Calculated properties

crystal, space group, system, method, result
HfNbC2, "R-3m, No. 166", -, DFT-r2SCAN, ρ0λ within the basal plane 10.91 10⁻¹⁶ Ω m²; c-axis resistivity–mean free path product 10.16 10⁻¹⁶ Ω m²
Ir, -, "+3.6% [001] uniaxial strain, lateral dimensions fixed", DFT-PBEsol, ρ0λ within the basal plane 3.874 10⁻¹⁶ Ω m²; c-axis resistivity–mean free path product 3.587 10⁻¹⁶ Ω m²; strain energy 34.66 meV atom⁻¹; axial stress under uniaxial loading (tensile positive) 20.84 GPa
Ag2CuIn, I-4m2, -, DFT-PBEsol, ρ0λ within the basal plane 8.392 10⁻¹⁶ Ω m²; c-axis resistivity–mean free path product 8.441 10⁻¹⁶ Ω m²; Poisson's ratio (Hill) 0.396
rocksalt ZrN, -, "biaxial ε∥ = -2.25%, (001) plane", DFT-PBE, ρ0λ within the basal plane 6.386 10⁻¹⁶ Ω m²; c-axis resistivity–mean free path product 6.792 10⁻¹⁶ Ω m²; strain energy 25.40 meV atom⁻¹; mean in-plane stress σ∥ (positive = tensile) -15.52 GPa
MoP, P-6m2, +0.8% uniaxial strain along [0001], AM05, ρ0λ within the basal plane 12.37 10⁻¹⁶ Ω m²; c-axis resistivity–mean free path product 8.907 10⁻¹⁶ Ω m²; strain energy 1.136 meV atom⁻¹; axial stress under uniaxial loading (tensile positive) 3.267 GPa
NbTa2C3, I4/mmm, -, DFT-PBEsol, ρ0λ within the basal plane 6.853 10⁻¹⁶ Ω m²; c-axis resistivity–mean free path product 20.88 10⁻¹⁶ Ω m²; Poisson's ratio (Hill) 0.214; polycrystalline longitudinal elastic wave velocity vl 7.263 km s⁻¹; transverse elastic wave velocity in the polycrystal 4.382 km s⁻¹; Debye temperature ΘD from the average sound velocity 649.2 K
Os, P63/mmc, at 3 GPa, DFT-PBE, ρ0λ within the basal plane 6.446 10⁻¹⁶ Ω m²; c-axis resistivity–mean free path product 4.360 10⁻¹⁶ Ω m²
HfNbC, R3m, -, DFT-r2SCAN, ρ0λ within the basal plane 12.48 10⁻¹⁶ Ω m²; c-axis resistivity–mean free path product 8.376 10⁻¹⁶ Ω m²
white tin (Sn), -, -, DFT-PBEsol, ρ0λ within the basal plane 7.856 10⁻¹⁶ Ω m²; c-axis resistivity–mean free path product 9.201 10⁻¹⁶ Ω m²
Ag, -, "biaxial ε∥ = -2%, (001) plane", DFT-r2SCAN, ρ0λ within the basal plane 8.463 10⁻¹⁶ Ω m²; c-axis resistivity–mean free path product 8.349 10⁻¹⁶ Ω m²; mean in-plane stress σ∥ (positive = tensile) -1.577 GPa
rock-salt NbC, Fm-3m, -0.8% biaxial strain in the (111) plane, AM05, ρ0λ within the basal plane 7.059 10⁻¹⁶ Ω m²; c-axis resistivity–mean free path product 7.231 10⁻¹⁶ Ω m²; strain energy 2.725 meV atom⁻¹; mean in-plane stress σ∥ (positive = tensile) -4.871 GPa
CsCl-type RuAl, -, "biaxial ε∥ = -2%, (001) plane", DFT-PBEsol, ρ0λ within the basal plane 5.382 10⁻¹⁶ Ω m²; c-axis resistivity–mean free path product 5.604 10⁻¹⁶ Ω m²; strain energy 12.06 meV atom⁻¹; mean in-plane stress σ∥ (positive = tensile) -7.432 GPa
Ti2CuAl, "I4/mmm, No. 139", -, DFT-r2SCAN, ρ0λ within the basal plane 6.758 10⁻¹⁶ Ω m²; c-axis resistivity–mean free path product 10.25 10⁻¹⁶ Ω m²